Formula & Case & Theory & Remark & C_Q(¹¹⁵In) [MHz] & η (EFG) \\
\hline
In-Ga-Zn oxide (amorphous, 5:1:3 metal atomic ratio) & In atom (with a share of the trapped electrons; neighbours O at 2.12, 2.14 and 2.30 Å; nearest metal Ga at 2.71 Å; 2.6 Å from the defect) at an O vacancy holding one H (charge -1; as H on metal; the missing O was bonded to 1 Ga and 2 Zn; nearest metals Zn at 2.0 Å, Zn at 2.0 Å, Ga at 2.1 Å, In at 2.6 Å and Ga at 3.3 Å) & r²SCAN & such values missed their lab check, which had only other elements; a learned potential made the glass; metals trap two of the electrons, and in HSE06 such forms are almost never as stable as charge +1 & 364 & 0.76 \\